Q: What does PBEsol give for a freestanding sheet of Bi2 Mn1 Se4?
A: The EA is 4.59 eV.

Q: What does HSE06@PBE give for a freestanding sheet of As1 S1 Sb1 Te2 (remark: doubtful: the k-points may have missed a band edge, or a crossing of bands)?
A: The EA is 4.53 eV.

Task: estimate the PBE result for a freestanding sheet of Mo3 S1 Se5 (remark: doubtful).
Answer: EA 4.05 eV

Q: What does PBE give for a sheet of In5GaTe4Se2 (+1% biaxial strain in its plane)?
A: The EA is 4.00 eV.

Q: What does LDA give for a freestanding sheet of ordered GaSe0.5S0.5 (remark: doubtful)?
A: The EA is 3.81 eV.

Q: What does r2SCAN give for a freestanding sheet of As1 Br1 Cd2 (uniaxial strain ε_yy = +0.8%, y in-plane and ⊥ shortest lattice vector) (remark: doubtful)?
A: The EA is 4.40 eV.

Task: estimate the r2SCAN+D3(BJ) result for a freestanding sheet of Ga1 In1 S1 Se1.
Answer: EA 4.54 eV

Task: estimate the PBE0@PBE result for a freestanding sheet of indium(III) chloride.
Answer: EA 3.39 eV

Task: estimate the PBE result for a freestanding sheet of lead chloride.
Answer: EA 4.44 eV

Task: estimate the HSE06 result for a sheet of Zr2SnPtS8 (on the lattice of Zr2SnPtSe8).
Answer: EA 5.37 eV

Task: estimate the PBEsol result for a sheet of BiScSeTe2 (+1.2% uniaxial strain along a shortest lattice vector).
Answer: EA 4.75 eV

Task: estimate the PBE+D2 result for a freestanding sheet of manganese(II) iodide (using the MgI2 cell parameters).
Answer: EA 4.24 eV

Q: What does PW91 give for a sheet of GeSb2SeTe3 (remark: doubtful)?
A: The EA is 4.66 eV.

Q: What does PBE+D3(BJ) give for a sheet of SnS2?
A: The EA is 5.17 eV.

Task: estimate the PBE result for a freestanding sheet of In1 Sb1 Se1 Te2 (remark: doubtful).
Answer: EA 4.80 eV

Task: estimate the HSE03 result for a sheet of GeSb2STe3 (-1.5% uniaxial strain in its plane, at right angles to a shortest lattice vector) (remark: doubtful).
Answer: EA 4.63 eV